BiRh₂Se₂ (P2₁/m, monoclinic) was studied in DFT-r2SCAN, where its mean Bader basin volume V_Bader of Bi equals 23.9 Å3, its mean Bader basin volume V_Bader of Rh equals 16.7 Å3 and its mean Bader basin volume V_Bader of Se equals 24.2 Å3. SrIr₂GeSi (P4/nmm, tetragonal) was studied in DFT-r2SCAN, where its closest Ir–Si contact distance equals 2.45 Å, its closest Ir–Ge contact distance equals 2.51 Å and its closest Sr–Ir contact distance equals 3.22 Å. RbGd(SO₄)₂ (P2/c, monoclinic) was studied in DFT-r2SCAN, where its local magnetic moment on Gd equals 6.87 Bohr magnetons. Within r2SCAN+rVV10, Cs₂TeS₂ (Cmc2₁, orthorhombic) is found to have a convex hull distance ΔE_hull of 0.0 meV atom⁻¹, an E_coh of 3.09 eV atom⁻¹, a D_calc of 4.27 g/cm³ and a formation energy per atom including spin-orbit coupling of -1.041 eV atom⁻¹. Within DFT-r2SCAN, TlPaTiO₅ (C2/c, monoclinic) is found to have an electron effective mass mn* (density of states) of 15 m₀, an effective density of states in the conduction band at 300 K of 1.5e+21 per cm³, a spacing of the two lowest CBs of 0.00 eV, a hole effective mass mh* of 2.3 m₀, a mh* (DOS) of 4.3 m₀ and a 300 K effective density of valence-band states NV of 2.2e+20 per cm³. Within DFT-HSE06, Ba₂Be₂UO₆ (R3̄m, rhombohedral) is found to have a calculated smallest direct gap of 2.71 eV. Cs₃Sr₂UTe₆ (C2/m, monoclinic) was studied in r2SCAN+rVV10, where its mean Bader charge on cesium atoms equals 0.76 e, its mean Bader charge on strontium atoms equals 1.48 e, its mean Bader charge on uranium atoms equals 1.81 e and its mean Bader charge on tellurium atoms equals -1.17 e. La₃PtGa₃ (Imm2, orthorhombic) was studied in DFT-r2SCAN, where its mean Bader basin volume V_Bader of La equals 25.5 Å3, its mean Bader basin volume V_Bader of Pt equals 28.4 Å3 and its mean Bader basin volume V_Bader of Ga equals 25.8 Å3. Within r2SCAN+rVV10, LaSnSe (P4/nmm) is found to have a N(EF) including spin-orbit coupling of 0.51 per eV per atom. Within r2SCAN+rVV10, C4H10SeSn (P21/c) is found to have an electron effective mass along [001] of 1.1 m₀, a b-axis electron effective mass of 1.2 m₀ and an effective electron mass along a* of 9.2 m₀. Within r2SCAN+rVV10, Na₂Cu(C₅O₅)₂·6H₂O (P1̄, triclinic) is found to have an elastic constant C24 of -0.6 GPa, an elastic constant C25 of -2.9 GPa, an elastic constant C26 of 8.0 GPa, an elastic constant C34 of -2.3 GPa, an elastic constant C35 of 0.7 GPa and an elastic constant C36 of 1.4 GPa. Hf₃CoRu₂ (P4/mmm, tetragonal) was studied in DFT-r2SCAN, where its total magnetic moment per atom equals 0.2 μB/atom.